Q: What does optB86b-vdW give for hexagonal Sc2AlO [P63/mmc, #194]?
A: The atomic volume is 15.6 Å3/atom.